{"formula": "magnesium arsenide", "sg": "R-3c", "xc": "r²SCAN", "incompressibility [GPa]": 52}
{"formula": "Ag2CdSiSe2S2", "sg": "Fmm2", "xc": "r2SCAN shifted to the HSE06 gap", "theoretical excess of the optical onset over the energy gap [eV]": 0.31, "E_onset (direct absorption, α = 10/μm) [eV]": 3.19, "589 nm absorption coefficient due to k-conserving transitions [per μm]": 2.3, "photovoltaic efficiency limit of a 0.5 μm film from direct optical transitions [%]": 20.7}
{"formula": "MgInCrO4", "sg": "P4_122", "xc": "r2SCAN+U", "average volume per atom [Å³ per atom]": 11.3}
{"formula": "BaPbSiS4", "sg": "P21/m", "xc": "r2SCAN shifted to the HSE06 gap + SOC", "refractive index for 589 nm light polarised parallel to the b-axis": 2.59, "refractive index n for 589 nm light polarised at 36° to the c axis": 2.66, "refractive index at 589 nm in a direction 17° from the a axis": 2.69}